| crystal | system | method | remark | result |
|---|---|---|---|---|
| gaseous Si(NHSiMe3) | name: (trimethylsilylamido)silicon | r2SCAN-D4//ωB97X-D3(BJ) | not checked against measurements; a ground state's spin is unsure | adiabatic electron affinity 0.47 eV; E(neutral) − E(anion) at the anion's equilibrium geometry 0.64 eV |
| Al(110) slab, initially bare, with S surface coverage of 13.3 atoms per square nanometre | 0.90 nm² cell | r2SCAN+rVV10 | a rebuilt layer, which a real surface needn't reach | Bader charge averaged over added sulfur atoms that each bind 3 Al and sit over 0.6 Å below one or more of those -1.63 e; mean S–Al bond distance for added S coordinated to 3 Al and lying more than 0.6 Å below at least one of them 2.319 angstrom |
| reaction Rh(CH2CHCHCH2)Cp(g) + 47/4 O2(g) → Rh(s) + 9 CO2(g) + 11/2 H2O(g) | - | optB88-vdW//rev-vdW-DF2 | this method missed its lab check, putting depositions too far uphill | E_elec(products) − E_elec(reactants) -50.10 eV; ΔG_rxn (200 °C, each gas at 1 bar) -50.65 eV; ΔG_rxn (300 °C, each gas at 1 bar) -50.85 eV; ΔG_rxn (400 °C, each gas at 1 bar) -51.04 eV |
| amorphous SiO2 with 4.1 OH per nm² | reaction O-H* + MoCl5 → O-MoCl4* + HCl at a full inhibitor layer of phenylphosphonic acid (bound by PhPO3H2 + OH* → PC6H6O3* + H2O; 3.4 per nm²), 1.45 nm² cell | HSE06-D3(BJ)//r2SCAN+rVV10 | not checked against measurements; from a constrained structure, not a true saddle; one patch of a glass that a learned potential made; the slab has a lower form | apparent barrier (transition state vs. separated reactants) 3.75 eV; activation energy from the adsorbed state 4.51 eV; shift of the transition-state energy by the inhibitor, inhibited less uninhibited surface, each at its best site 4.26 eV |